Computed values

| Crystal | Symmetry | Case | expt. | Functional | Calculated bandgap energy [eV] |
|---|---|---|---|---|---|
| ZrSi2O6 | C222 | at 1.5 GPa | - | PBE0@PBE | 7.6 |
| ordered Ge₀.₂₅Si₀.₇₅O₂ | C2/m | -0.5% biaxial strain in the (100) plane | - | HSE06@PBE | 5.6 |
| titanium oxide TiO₂ | P3₂21 | - | TiO2 (anatase, I41/amd): band gap = 3.2 eV (bulk value) | PBE0 | 5.8 |
| PbSe | Cmcm | - | PbSe (halite, Fm-3m): band gap = 0.26 eV (298 K) | DFT-LDA | 0.6 |
| zirconium platinum sulfide ZrPtS₄ | P2/m | -1% biaxial strain in the (100) plane | - | rev-vdW-DF2 | 0.6 |
| lithium tantalum niobium oxide Li₂TaNbO₆ | R3̄ | +1% biaxial strain in the (0001) plane | - | HSE06@PBE | 4.8 |
| As₂Se₃ | - | two-dimensional crystal, +1.2% uniaxial strain along a shortest lattice vector | - | HSE06+D3(BJ) | 1.2 |
| La-Pt-Bi compound LaPtBi | F4̄3m | on the lattice of DyPtBi | - | LDA+U | 0.0 |